{"compound": "a free-standing (111) film of 5 cation layers cut from cubic P-43m HfO2", "system": "with 2 × (O replaced by 2 F) on each face per 44 Å² cell", "method": "r²SCAN+rVV10", "remark": "not checked against measurements; the film left that phase as it relaxed, and what it became depends on the search", "excess energy normalised to surface area, averaged over both sides, taking the crystal and free HF and H2O at 0 K as zero [J m⁻²]": -0.265, "E − E_ref (ref.: bulk monoclinic P21/c with isolated HF and H2O at 0 K) [meV per cation]": 78.7, "unsigned vacuum potential jump ΔV_vac between opposite faces [eV]": 0.00}